Compound, Symmetry, Functional, Mean atomic volume [Å³ per atom]
SrKP, R3̄m, SOGGA, 33.1